Q: What does r²SCAN give for orthorhombic V6Mo5Ni (Immm)?
A: The Drude plasma frequency is 4.22 eV, the rms band velocity at the Fermi level is 4.21 ×10⁵ m/s, the ρ·λ is 12.7 ×10⁻¹⁶ Ω m², the minimum unscreened plasma frequency is 3.93 eV, the maximum Drude plasma frequency is 4.68 eV and the ρ_0λ along the best axis is 11.1 ×10⁻¹⁶ Ω m².

Q: What does r²SCAN give for tetragonal MgCrRh14 (P4/mmm)?
A: The largest sphere-integrated spin magnetic moment is 2.76 μB.

Q: What does r²SCAN give for orthorhombic La2RhSn4 (Amm2)?
A: The Bader volume averaged over La sites is 24.2 Å^3, the Bader volume averaged over Rh sites is 22.7 Å^3 and the Bader volume averaged over Sn sites is 29.6 Å^3.

Task: estimate the r2SCAN+U result for rhombohedral NaIn2VF6 (R-3m).
Answer: calculated E_gap 1.7 eV

Task: estimate the r²SCAN result for Cs2W3O9(TeO3) (P63).
Answer: distance to the convex hull 0.0 meV/atom, cohesive energy 5.61 eV per atom, calculated density 6.45 g/cm3 and DFT+SOC formation energy -2.178 eV per atom

Q: What does HSE give for ZrWMoO8 (R3)?
A: The calculated smallest direct gap is 4.51 eV, the calculated energy gap including spin-orbit interaction is 4.36 eV and the calculated direct band gap with SOC is 4.49 eV.

Q: What does r²SCAN give for orthorhombic CaMgPtGa (Cmc2_1)?
A: The absorption cross section per unit volume of a small sphere in water from 400 to 700 nm is 24 μm²/μm³ and the absorption cross section per unit volume of a small sphere in water from 700 to 1350 nm is 5.1 μm²/μm³.

Task: estimate the r2SCAN+rVV10 result for 1T-palladium diselenide.
Answer: Bader volume averaged over Pd sites 15.8 Å^3 and Bader volume averaged over Se sites 21.9 Å^3

Task: estimate the r²SCAN result for tetragonal AgCuHgSiSe4 (I-4).
Answer: Pugh ratio (K/G) 3.16, P-wave velocity V_P 3.72 km s⁻¹, transverse sound velocity 1.75 km s⁻¹, average elastic wave velocity v_m 1.97 km s⁻¹, θ_D 204 K and lower limit of lattice thermal conductivity 0.48 W/m·K

Q: What does r2SCAN+U give for monoclinic Ba2Fe3F10 (P2_1/c)?
A: The minimum iron–fluorine bond distance d_min is 1.97 Å and the minimum barium–fluorine bond distance d_min is 2.62 Å.

Task: estimate the r2SCAN + SOC result for tetragonal K5HBr4 (I4/mmm).
Answer: spin-splitting energy ΔE (VB) 0.00 meV, linear spin-splitting coefficient for holes 0.00 eV Å, magnitude of the conduction-band spin splitting 0.00 meV and linear spin-splitting coefficient of the conduction band 0.00 eV Å

Q: What does r2SCAN + SOC give for monoclinic BiAl(PO4)2 (C2/m)?
A: The spin-splitting energy ΔE (VB) is 0.00 meV, the linear spin-splitting coefficient for holes is 0.00 eV Å, the magnitude of the conduction-band spin splitting is 0.00 meV and the linear spin-splitting coefficient of the conduction band is 0.00 eV Å.

Task: estimate the r²SCAN result for tetragonal LiPaAsN (P4/nmm).
Answer: mean Bader charge on lithium atoms 0.85 e, mean Bader charge on protactinium atoms 2.38 e, mean Bader charge on arsenic atoms -1.71 e and mean Bader charge on nitrogen atoms -1.52 e

Task: estimate the r²SCAN result for orthorhombic SrCuF4 (Cmc2_1).
Answer: magnetic moment 0.0 μ_B/atom

Q: What does r2SCAN+U give for tetragonal BaAgCu2F8 (I-4)?
A: The Ag 4d PDOS at E_F (states/eV/Ag atom) is 1.50, the Ba 5d PDOS at E_F (states/eV/Ba atom) is 0.011, the Cu 3d PDOS at E_F (states/eV/Cu atom) is 0.34 and the F 2p PDOS at E_F (states/eV/F atom) is 0.24.

Q: What does r²SCAN give for rhombohedral LaSc2Ag2In2 (R-3m)?
A: The minimum scandium–silver bond distance d_min is 2.83 Å, the minimum silver–indium bond distance d_min is 2.85 Å and the minimum lanthanum–indium bond distance d_min is 3.42 Å.